| crystal | symmetry | functional | result |
|---|---|---|---|
| trigonal BiCoPdO6 | P-31c | r2SCAN+U | mean Bader basin volume (Bi) 13.8 Å³; mean Bader basin volume (Co) 6.9 Å³; mean Bader basin volume (Pd) 10.4 Å³; mean Bader basin volume (O) 11.2 Å³ |
| Ti2NbFe9 | R-3m | r2SCAN meta-GGA | mean Bader basin volume (Ti) 10.8 Å³; mean Bader basin volume (Nb) 15.8 Å³; mean Bader basin volume (Fe) 13.4 Å³ |
| orthorhombic LiEu3SiO4Cl3 | Pmna | r2SCAN meta-GGA | mean Bader basin volume (Li) 3.7 Å³; mean Bader basin volume (Eu) 19.2 Å³; mean Bader basin volume (Si) 2.8 Å³; mean Bader basin volume (O) 16.2 Å³; mean Bader basin volume (Cl) 30.9 Å³ |
| Zr2Mn4Al3C3 | C2/c | r2SCAN meta-GGA | mean Bader basin volume (Zr) 13.5 Å³; mean Bader basin volume (Mn) 11.8 Å³; mean Bader basin volume (Al) 15.4 Å³; mean Bader basin volume (C) 10.7 Å³ |
| Zr2MnZn | P4/mmm | r2SCAN meta-GGA | mean Bader basin volume (Zr) 17.0 Å³; mean Bader basin volume (Mn) 20.6 Å³; mean Bader basin volume (Zn) 20.2 Å³ |
| orthorhombic Y3Ag3In8 | Immm | r2SCAN meta-GGA | mean Bader basin volume (Y) 18.4 Å³; mean Bader basin volume (Ag) 20.8 Å³; mean Bader basin volume (In) 26.3 Å³ |
| tetragonal CaLa5Zn4 | P4/mmm | r2SCAN meta-GGA | mean Bader basin volume (Ca) 25.0 Å³; mean Bader basin volume (La) 30.8 Å³; mean Bader basin volume (Zn) 28.3 Å³ |
| orthorhombic YRh3Si2 | Imma | r2SCAN meta-GGA | mean Bader basin volume (Y) 15.1 Å³; mean Bader basin volume (Rh) 18.7 Å³; mean Bader basin volume (Si) 11.6 Å³ |
| RbKAgBr3 | P21/m | r2SCAN+rVV10 | mean Bader basin volume (Rb) 28.5 Å³; mean Bader basin volume (K) 21.2 Å³; mean Bader basin volume (Ag) 22.5 Å³; mean Bader basin volume (Br) 42.2 Å³ |
| NiIr2Sn4 | R-3m | r2SCAN meta-GGA | mean Bader basin volume (Ni) 14.0 Å³; mean Bader basin volume (Ir) 23.1 Å³; mean Bader basin volume (Sn) 19.4 Å³ |
| monoclinic (NH4)2Cu3(PO3F)4 | P21/c | r2SCAN+U+rVV10 | mean Bader basin volume (N) 15.2 Å³; mean Bader basin volume (H) 2.4 Å³; mean Bader basin volume (Cu) 10.2 Å³; mean Bader basin volume (P) 2.8 Å³; mean Bader basin volume (O) 14.7 Å³; mean Bader basin volume (F) 15.3 Å³ |
| monoclinic CuNiF4 | P21/c | r2SCAN+U | mean Bader basin volume (Cu) 9.0 Å³; mean Bader basin volume (Ni) 8.8 Å³; mean Bader basin volume (F) 12.3 Å³ |
| C3H5N9O4 | P21/m | r2SCAN+rVV10 | mean Bader basin volume (C) 4.9 Å³; mean Bader basin volume (H) 2.1 Å³; mean Bader basin volume (O) 15.6 Å³; mean Bader basin volume (N) 11.6 Å³ |
| orthorhombic La12GaSi5 | Immm | r2SCAN meta-GGA | mean Bader basin volume (La) 29.3 Å³; mean Bader basin volume (Ga) 40.6 Å³; mean Bader basin volume (Si) 29.9 Å³ |
| cubic PtHg4 | Im-3m | r2SCAN meta-GGA | mean Bader basin volume (Pt) 19.9 Å³; mean Bader basin volume (Hg) 26.0 Å³ |
| monoclinic PdTeSe2 | P2/c | r2SCAN meta-GGA | mean Bader basin volume (Pd) 16.1 Å³; mean Bader basin volume (Te) 33.7 Å³; mean Bader basin volume (Se) 23.8 Å³ |
| tetragonal Y2Pd3CuSn4 | P-4m2 | r2SCAN meta-GGA | mean Bader basin volume (Y) 17.7 Å³; mean Bader basin volume (Pd) 23.2 Å³; mean Bader basin volume (Cu) 16.4 Å³; mean Bader basin volume (Sn) 22.9 Å³ |
| Ta3Mn3C | I41md | r2SCAN meta-GGA | mean Bader basin volume (Ta) 15.1 Å³; mean Bader basin volume (Mn) 13.8 Å³; mean Bader basin volume (C) 11.3 Å³ |
| tetragonal Mg(ClO2)2·6H2O | P42/nmc | r2SCAN+rVV10 | mean Bader basin volume (Mg) 4.5 Å³; mean Bader basin volume (H) 1.8 Å³; mean Bader basin volume (Cl) 22.6 Å³; mean Bader basin volume (O) 18.1 Å³ |
| tetragonal MoCrPd6 | P4/mmm | r2SCAN meta-GGA | mean Bader basin volume (Mo) 13.3 Å³; mean Bader basin volume (Cr) 11.2 Å³; mean Bader basin volume (Pd) 15.7 Å³ |
| hexagonal Ni3Al9Si | P63/mmc | r2SCAN meta-GGA | mean Bader basin volume (Ni) 20.9 Å³; mean Bader basin volume (Al) 11.2 Å³; mean Bader basin volume (Si) 15.9 Å³ |
| BiSn2Te3 | Immm | r2SCAN+rVV10 | mean Bader basin volume (Bi) 29.3 Å³; mean Bader basin volume (Sn) 26.4 Å³; mean Bader basin volume (Te) 36.7 Å³ |
| MnAl2Te4 | Pnma | r2SCAN+rVV10 | mean Bader basin volume (Mn) 14.1 Å³; mean Bader basin volume (Al) 8.8 Å³; mean Bader basin volume (Te) 43.0 Å³ |
| hexagonal SrTiGe3 | P63/mmc | r2SCAN meta-GGA | mean Bader basin volume (Sr) 18.0 Å³; mean Bader basin volume (Ti) 11.7 Å³; mean Bader basin volume (Ge) 25.1 Å³ |